Computed values

| formula | symmetry | case | functional | remark | static dielectric constant |
|---|---|---|---|---|---|
| Al₂InN₃ | P3m1 | -4.5% biaxial strain in the (0001) plane | PBEsol | doubtful | 9.8 |
| antifluorite Li₂Te | - | - | PBEsol | - | 8.4 |